GGA-PBEsol gives Co2PdFe4 [I4mm] a density of states within about 0.2 eV of the Fermi level of 0.735 states/eV per atom, a spin polarisation near the Fermi level of -27.20 % and a largest spin moment on one atom of 2.767 μB.
r²SCAN+rVV10 predicts that NaAc2FeO6 [#225] (remark: not the ground state) has a largest spin moment on one atom of 2.470 μB.